Calculated properties

| crystal | system | functional | remark | result |
|---|---|---|---|---|
| SiClOCH(CH$_{2}$N(CH$_{3}$)$_{2}$)(CH$_{3}$)* dissociation to SiCl* + dmap* over NiSi(111) (Ni/Si termination) | dmap: 1-dimethylamino-2-propoxide | harmonic transition-state theory on RPBE//rev-vdW-DF2 | the saddle has no imaginary mode on a rigid slab; the barrier may be too low, as DFT didn't follow the whole path | log10 of the forward rate coefficient in s⁻¹ at 200 °C 8.6; log10 of the forward rate coefficient in s⁻¹ at 300 °C 9.3; log10 of the forward rate coefficient in s⁻¹ at 400 °C 9.8; base-10 logarithm of the per-site reverse rate constant in s⁻¹ at 300 °C and unit coverages 3.6 |
| amorphous 1:1:4 indium-gallium-zinc oxide | O atom (neighbours Zn at 1.92 Å (which has 4 O), Zn at 1.95 Å (4 O), In at 2.15 Å (6 O); 2.3 Å from the defect) at an O vacancy (charge +2; the missing O was bonded to 2 In, 1 Ga and 1 Zn; nearest metals In at 1.9 Å, Zn at 2.0 Å, Ga at 2.4 Å, In at 2.6 Å and Zn at 3.2 Å) | LAK on r2SCAN geometries | such values missed their lab check; a learned potential made the glass | ¹⁷O quadrupolar coupling constant C_Q 4.90 MHz; EFG asymmetry parameter η 0.84 |
| Li interstitial in a-SrTiO$_{3}$ | charge +1 e, most stable site in each amorphous cell, cell-averaged | r²SCAN | a learned potential made the glass | Bader charge on the Li atom 0.89 e; total magnetisation 0 Bohr magnetons |
| oxygen vacancy (V_O) in amorphous indium zinc oxide with In:Zn = 1:2 | 156-atom model no. 2 | DD-PBE0 + transition-state theory with r2SCAN prefactors | a learned potential made the glass; not checked against measurements; corrected for the glass's own relaxation | log D (base 10, D in cm²/s) for the +2 charge state at 100 °C -16.1; log D (base 10, D in cm²/s) for the +2 charge state at 200 °C -12.8; log D (base 10, D in cm²/s) for the +2 charge state at 300 °C -10.6; log D (base 10, D in cm²/s) for the +2 charge state at 400 °C -9.2 |